CaCs₂H₂F₂ (I4/mmm) (at 2 gigapascals) was studied in HSE06, where its theoretical smallest direct gap equals 4.578 eV.
Within r²SCAN, AlGa₂InO₆ (P1) (remark: doubtful) is found to have a hole mass (harmonic mean over directions) of 2.425 m_e.
Within LDA (VWN), GaNi₂Pt (I-4m2) is found to have a theoretical band gap of 0.00 eV.
Sn₂S₃Te (Pmn2₁) was studied in r2SCAN+D3(BJ), where its density equals 4.933 g/cm³, its mean distance to the nearest neighbour equals 2.625 Å, its lattice constant a equals 3.791 Å, its lattice constant b equals 6.498 Å, its lattice constant c equals 12.61 Å and its mean distance from Te to its 3 nearest neighbours equals 2.860 Å.